Calculated properties

Ga2Pt4ZrSc [P-6m2] was studied in r2SCAN meta-GGA, where its states at the Fermi level equals 0.50 per eV per atom.
Within r2SCAN meta-GGA, Ca2Au3Al [Fmmm] is found to have a states at the Fermi level of 0.54 per eV per atom.
Fe16SiC4 [C2/m] was studied in r2SCAN meta-GGA, where its states at the Fermi level equals 0.51 per eV per atom.
PtLi2H2 [Immm] was studied in r2SCAN meta-GGA, where its states at the Fermi level equals 0.069 per eV per atom.
Zr2RhIr [Cmcm] was studied in r2SCAN meta-GGA, where its states at the Fermi level equals 0.37 per eV per atom.
Within r2SCAN meta-GGA, NiCoMnSb [F-43m] is found to have a states at the Fermi level of 0.58 per eV per atom.
Within r2SCAN meta-GGA, Y2RhSn [P4/mmm] is found to have a states at the Fermi level of 0.54 per eV per atom.
Within r2SCAN meta-GGA, YNiRh2Ga4 [R-3m] is found to have a states at the Fermi level of 0.47 per eV per atom.
GaZnCr4N2 [P-6m2] was studied in r2SCAN meta-GGA, where its states at the Fermi level equals 0.42 per eV per atom.
Sn4Rh3NiBa2 [P-4m2] was studied in r2SCAN meta-GGA, where its states at the Fermi level equals 0.73 per eV per atom.
Sn4Pt2Ca3 [C2/m] was studied in r2SCAN meta-GGA, where its states at the Fermi level equals 0.38 per eV per atom.
Within r2SCAN meta-GGA, Ti2ZnAl [P4/mmm] is found to have a states at the Fermi level of 0.45 per eV per atom.
Within r2SCAN meta-GGA, CoFeSc6 [I4/mmm] is found to have a states at the Fermi level of 0.63 per eV per atom.
Within r2SCAN meta-GGA, Ba2BiGaO6 [Fm-3m] is found to have a states at the Fermi level of 0.041 per eV per atom.
Within r2SCAN meta-GGA, CuPdCeGe2 [I-4m2] is found to have a states at the Fermi level of 0.52 per eV per atom.
Within r2SCAN meta-GGA, Sc4AuC2Bi [P-6m2] is found to have a states at the Fermi level of 0.40 per eV per atom.